Cu3In2Sc2 (space group R-3m, no. 166) was studied in DFT (PBEsol), where its softest optical mode frequency at q = 0 (negative if unstable) equals 75.91 cm-1.
Ag2CdSnS2Se2 (space group Fmm2) was studied in DFT (r2SCAN), where its ΔHf equals -0.44 eV per atom.